First-principles data

a-InGaZnO₄ (cooling rate 3 K/ps), Ga atom (bonded to 4 O; 3.68 Å from the defect) at an O vacancy holding two H (charge 0; as two H on metals; the missing O was bonded to 2 In, 1 Ga and 1 Zn; nearest metals Ga at 1.7 Å, Zn at 2.0 Å, In at 2.2 Å, In at 2.6 Å and Zn at 3.3 Å); r2SCAN (remark: such values missed their lab check; a learned potential made the glass); quadrupole coupling C_Q of ⁷¹Ga -17.9 MHz; field-gradient asymmetry η 0.19